Computed values

r²SCAN+U predicts that CsCrF3 [#123] has a calculated density of 4.99 g cm⁻³ and a formation energy ΔE_cp relative to the most competing phases of 99 meV/atom.